When Y2Cr2Ge2C (C2/m) is calculated with r2SCAN meta-GGA, the N(EF) is 0.30 per eV per atom. We ran r²SCAN+U on V2O3F (C2) and found that its net magnetic moment μ is 0.50 Bohr magnetons per atom. We ran r2SCAN meta-GGA on Tl2PtTe3O12 (R-3m) and found that its atomic volume is 14.3 Å3/atom. We ran r2SCAN meta-GGA on SrRh4B (P6/mmm) and found that its Re εr at 633 nm wavelength is -6.8 and its absorptive part ε2 of the complex permittivity for 633 nm light is 23. When PdPt14Sn (Amm2) is calculated with r2SCAN meta-GGA, the N(EF) is 1.51 per eV per atom. When Sr3BrCl5 (C2/m) is calculated with HSE06 hybrid DFT, the calculated direct band gap is 6.28 eV and the calculated band gap with SOC is 6.25 eV. When Ga-1212 (Sr2PrCu2GaO7) is calculated with r²SCAN+U, the electron occupation of the 5d subshell per praseodymium atom is 1.3, the normalized first moment of the occupied Pr 5d projected density of states about the VBM is -3.09 eV, the electron occupation of the 3d subshell per copper atom is 9.2, the normalized first moment of the occupied Cu 3d projected density of states about the VBM is -3.69 eV, the electron occupation of the 4s subshell per gallium atom is 0.5 and the normalized first moment of the occupied Ga 4s projected density of states about the VBM is -5.53 eV. We ran r²SCAN+rVV10 on Ba5TeS4 (C2/m) and found that its bulk modulus K is 42 GPa. We ran r²SCAN+rVV10 on Ba3AuBi3 (Imm2) and found that its ⟨q_Bader⟩(Ba) is 1.26 e, its ⟨q_Bader⟩(Au) is -0.95 e and its ⟨q_Bader⟩(Bi) is -0.95 e. We ran r2SCAN meta-GGA on Ni2ZnAl2 (P4/mbm) and found that its average Bader volume per Ni atom is 18.4 Å3, its average Bader volume per Zn atom is 13.9 Å3 and its average Bader volume per Al atom is 6.4 Å3. When Rb2Ag2US4 (C2/m) is calculated with r²SCAN+rVV10, the U atomic magnetic moment μ(U) is 1.95 Bohr magnetons. We ran r²SCAN+rVV10 on C11H10CdN2O5 (P-1) and found that its E_f is -0.44 eV/atom.